GAM gives the (010) surface of Fe2P2O7 (P21/c) (4.9 Å film) a magnetization M of 0.7 μB per atom.
LDA+U gives double perovskite Ca₂CoWO₆ a largest atomic spin magnetic moment of 2.702 μ_B.
WC gives a (110) film of SnAs (about 12 Å thick, with Al for the outermost Sn) an electron work function of 4.4 eV.
GGA-PBEsol predicts that the (010) surface plane of K<sub>2</sub>PdS<sub>2</sub> (Cmc2<sub>1</sub>, No. 36) (17.2 Å film) has a surface formation energy of 0.5 J m-2.
vdW-DF3-opt2 predicts that a sheet of Hf2Ti2Se7Te has a DOS within ~0.4 eV of E<sub>F</sub> of 0.342 states/eV per atom.
r²SCAN predicts that Sb<sub>Te</sub> in Na<sub>3</sub>TeH (P6<sub>3</sub>/mmc, No. 194) (1 in 6) has a cell length a of 6.672 Å, a c lattice constant of 5.509 Å, an average distance from the impurity site to the 12 nearest atoms of 3.372 Å and a per-atom volume change ΔV/V<sub>0</sub> of 0.709 %.
HSE06 gives the (11-20) surface of CoNiCu2 (P-6m2) (7.4 Å film) (remark: doubtful: the cells may be in different spin or electronic states, so their differences needn't come from the stated change) a magnetization M of 0.7 μB per atom.
HSE06 gives In substituting for Au in YAuBi2 (C2/m) (1 in 8) a DOS within ~0.4 eV of E<sub>F</sub> of 0.271 states/eV per atom.
r²SCAN predicts that the (100) surface plane of ordered Zr<sub>0.75</sub>Ti<sub>0.25</sub>N (I4/mmm, No. 139) (6.7 Å film) has an electron work function of 2.2 eV.
LDA predicts that Pb<sub>Mg</sub> (13-fold site) in Mg<sub>2</sub>Hf<sub>2</sub>Pt<sub>3</sub> (R3m, No. 160) (1 in 8) (remark: doubtful: it includes the strain energy of another functional's geometry) has a substitution energy E<sub>sub</sub> of 1.7 eV.
r2SCAN+SOC predicts that C substituting for N (next to 1 Nb, 1 Ta and 4 Ti) in Ti2TaNbN4 (I4/mmm) (1 in 20) has a DOS within ~0.4 eV of E<sub>F</sub> of 0.412 states/eV per atom.
HSE06 predicts that the (110) surface of Rh5Cu (P4/mmm) (7.6 Å film) has an electron work function of 5.1 eV.
GGA-PBEsol gives the (100) surface plane of SrSnS<sub>2</sub> (Pmn2<sub>1</sub>, No. 31) (8.3 Å film) an average nearest-neighbor distance of 2.689 Å, a film thickness measured between the outermost atomic centers of 7.644 Å and a minimum interatomic distance of 2.552 Å.
GGA-PBEsol gives a neutral Al interstitial in Ga5AlN5As (P3m1) (48-atom cell, from the pure elements) (remark: doubtful) a formation energy of 1.0 eV.
SCAN predicts that Rb<sub>2</sub>CdZnF<sub>6</sub> (Fm-3m, No. 225) has a theoretical max. energy gap near E<sub>F</sub> of 3.985 eV and a theoretical electronic gap between occupied and empty levels of 3.985 eV.
MGGAC gives Kr<sub>i</sub> (q = 0) in Y<sub>5</sub>TeSe<sub>5</sub> (P-1, No. 2) (33-atom cell) a DOS within ~0.4 eV of E<sub>F</sub> of 0.325 states/eV per atom.
r2SCAN+SOC predicts that V<sub>Pt</sub> (q = 0) in PtAl<sub>4</sub>Si (R-3m, No. 166) (24-atom cell) has a DOS within ~0.4 eV of E<sub>F</sub> of 0.291 states/eV per atom.
SCAN gives Br<sub>Se</sub> (site 3 of 8) in Hf<sub>2</sub>ZrSnSe<sub>8</sub> (P3m1, No. 156) (1 in 24) (remark: doubtful) a theoretical max. energy gap near E<sub>F</sub> of 0.296 eV.
r²SCAN gives K<sub>Sr</sub> in Sr<sub>2</sub>ZrMnO<sub>6</sub> (Fm-3m, No. 225) (1 in 8) (remark: not the ground state) a total spin magnetic moment of the cell of 12.99 μ_B and a largest atomic spin magnetic moment of 2.580 μ_B.
r²SCAN gives Al<sub>Pt</sub> in MgHfPtZn (F-43m, No. 216) (12.5% Al) a DOS within ~0.4 eV of E<sub>F</sub> of 0.333 states/eV per atom.
r2SCAN+D4 gives a freestanding sheet of InGa<sub>3</sub>TeSe<sub>3</sub> (Cm, No. 8) (2 layers) an energy of cleavage of 0.2 J m-2.
r²SCAN predicts that Pt<sub>Ag</sub> in AgCu<sub>6</sub> (I4/mmm, No. 139) (1 in 5) has a substitution energy E<sub>sub</sub> of -0.7 eV.
GGA-PBEsol predicts that the (101) surface of Y5PtZn4 (P4/mmm) (6.9 Å film) has a DOS within ~0.2 eV of E<sub>F</sub> of 1.098 states/eV per atom.
r²SCAN gives P<sub>N</sub> in Hf<sub>2</sub>InN (R-3m, No. 166) (1 in 7) a DOS within ~0.4 eV of E<sub>F</sub> of 0.369 states/eV per atom.
HISS gives the (100) surface plane of ordered Hg<sub>0.4</sub>Zn<sub>0.6</sub>Se (Imm2, No. 44) (6.2 Å film) an electron affinity (EA) of 3.9 eV.
HSE06+D3 gives a freestanding sheet of SbSeCl (R-3m, No. 166) (5 layers) an electron effective mass m* of 0.19 m0.
HISS gives the (100) surface plane of Cu<sub>2</sub>ZnAl<sub>2</sub> (Pmmn, No. 59) (4.1 Å film) (remark: doubtful: it includes the strain energy of another functional's geometry) a surface formation energy of 1.3 J m-2.
r²SCAN gives Ga<sub>Te</sub> (q = 0) in MnGa<sub>2</sub>S<sub>3</sub>Te (P1, No. 1) (35-atom cell, from the pure elements) a formation energy of 2.0 eV.
MS-B86bl predicts that Al substituting for B (site 1 of 2) in SnB4O7 (Pmn21) (1 in 16) has a theoretical max. energy gap near E<sub>F</sub> of 3.786 eV and a theoretical electronic gap between occupied and empty levels of 3.786 eV.
HSE06 predicts that Ta<sub>Ir</sub> (q = 0) in MgTaIr<sub>2</sub> (P4/mmm, No. 123) (32-atom cell, from the pure elements) (remark: doubtful: it includes the strain energy of another functional's geometry) has a formation energy of 2.6 eV.
HSE06 predicts that Pt substituting for Ag in AgTaS3 (Cmcm) (1 in 6) has a DOS within ~0.4 eV of E<sub>F</sub> of 0.094 states/eV per atom.
BEEF-vdW gives the (010) surface plane of La<sub>6</sub>NO<sub>5</sub> (C2/m, No. 12) (5.4 Å film) an electron work function of 2.8 eV.